Crystal	Symmetry	Case	Method	Remark	Result
SiGe	R$\bar{3}$m, no. 166	(10$\bar{1}$0)-oriented surface, 5.7 Å slab, dangling bonds saturated with H	PBE	-	EA 3.35 eV
WGeSi	I4mm, no. 107	(110)-oriented surface, 4.6-Å-thick slab	PBEsol	-	average distance from each atom to its closest neighbor 2.530 Å; distance between the top and bottom atomic planes of the slab 2.925 Å; min. internuclear distance 2.479 Å
FeB-type lanthanum monosilicide	Pnma, no. 62	(010)-oriented surface, 4.0-Å-thick slab	r²SCAN	doubtful: it includes the strain energy of another functional's geometry	surface energy σ 0.87 J/m²
Zn$_{2}$CdMg$_{2}$O$_{5}$	Cm, no. 8	neutral hydrogen at an interstitial site, 30-atom cell, chemical potentials of the pure elements	r²SCAN	-	E$_{f}$ 0.39 eV
rutile hafnia	P4$_{2}$/mnm, no. 136	(001)-oriented surface, 9.7-Å-thick slab	SevenNet-0 (machine-learned potential)	-	surface energy σ 1.67 J/m²
Mo$_{3}$NbSe$_{8}$	Pmm2, no. 25	substitutional sulfur on the selenium site (site 3 of 4), 1 out of 16	rev-vdW-DF2	-	substitutional energy -0.54 eV
Al$_{2}$AsSb	R3m, no. 160	-	PBEsol	-	bulk elastic modulus 61 GPa
Nb$_{2}$Ta$_{5}$C$_{7}$	C2/m, no. 12	substitutional nitrogen on the carbon site (site 2 of 4), N doping level: 7.14%	PBE	-	density of states within about 0.4 eV of the Fermi energy 0.327 states/eV per atom